Computed values

formula  symmetry  method  work function φ [eV]  lab value
(100)-oriented TiN surface  -  r2SCAN meta-GGA  2.8  TiN (Fm-3m): work function 4.7 eV
(021)-oriented Mn2IrPt surface  #65  r2SCAN meta-GGA  4.8  -